Computed values

LaP₃O₉ [C222₁] | DFT-r2SCAN | weighted surface energy γ̄ (Wulff shape) 0.61 J/m2 | fraction of the Wulff shape covered by the predominant {hkl} family 52 % | flatness of the equilibrium crystal shape 1.07 | elongation of the equilibrium morphology 1.28 | Wulff crystal sphericity 0.86 | ΔE_f (5 nm particle) -2.654 eV atom⁻¹
Cs₅YBi₄Te₁₀ [C2/m] | DFT-HSE06 | computed band-gap energy 1.87 eV
ScFeGe [P-62m] | DFT-r2SCAN | E_f -0.57 eV atom⁻¹
Mg₂InTaO₆ [R3] | DFT-HSE06 | computed band-gap energy 5.53 eV